Task: estimate the r2SCAN meta-GGA result for NiVN in P3m1.
Answer: magnetic moment per atom 0.20 μ_B/atom

Task: estimate the r2SCAN meta-GGA result for the (01-12) face of Nb2OsIrSn2 in No. 160.
Answer: γ_surf 1.81 J/m^2

Q: What does r2SCAN meta-GGA give for Sr2Au6Cd11 in No. 166?
A: The ΔHf is -0.31 eV per atom.

Q: What does r2SCAN meta-GGA give for RhAs3 in Im-3?
A: The magnetic moment per atom is 0.00 μ_B/atom.

Q: What does HSEsol give for HgThSe2 in Amm2?
A: The average volume per atom is 24.4 A^3/atom.

Task: estimate the r2SCAN meta-GGA result for TaNi4P2 in No. 136.
Answer: magnetic moment per atom 0.00 μ_B/atom

Task: estimate the r2SCAN meta-GGA result for MnTiO(PO4) in No. 15.
Answer: average volume per atom 11.6 A^3/atom

Task: estimate the r2SCAN meta-GGA result for CsRbBr2 in No. 166.
Answer: calculated smallest valence-to-conduction band separation at the same k-point 4.88 eV

Q: What does r2SCAN+rVV10 give for AlO(OH) (aluminium oxyhydroxide) in No. 31?
A: The magnetic moment per atom is 0.00 μ_B/atom.

Q: What does r2SCAN meta-GGA give for Sr4Ni3C5 in No. 12?
A: The ΔHf is -0.19 eV per atom.

Q: What does HSE06 hybrid DFT give for KH3C2O6 in No. 148?
A: The calculated smallest valence-to-conduction band separation at the same k-point is 7.19 eV.

Q: What does r2SCAN meta-GGA give for Ti2Ru4SiB in No. 123?
A: The magnetic moment per atom is 0.00 μ_B/atom.

Q: What does r2SCAN meta-GGA give for CoFe4VO8 in No. 12?
A: The average volume per atom is 10.4 A^3/atom.

Task: estimate the r2SCAN meta-GGA result for KNa2CuO2 in I4mm.
Answer: calculated band gap 2.01 eV

Task: estimate the r2SCAN+U result for FeRe3O12 in No. 203.
Answer: ρ 3.57 g cm⁻³ and energy above the lowest-energy combination of other phases 23 meV per atom

Q: What does r2SCAN+U give for Sr2NiSbO6 in I4/m?
A: The magnetic moment per atom is 0.10 μ_B/atom.